Simulation summary

Formula  System  Functional  Remark  d_min(Ta_molecule–N_surface) [angstrom]  d_min(Cl_molecule–H_surface) [angstrom]  Relative lengthening of the molecule's most elongated Ta-Cl bond upon adsorption [%]  Bader charge of the adsorbate [e]
amorphous Si₃N₄ with surface densities of 4.3 NH₂ and 4.3 NH per nm²  TaCl5 adsorbed, 1.16 nm² cell  r2SCAN+rVV10  includes a surface proton's move; one patch of a glass that a learned potential made; the slab has a lower form  2.02  2.18  8  -0.36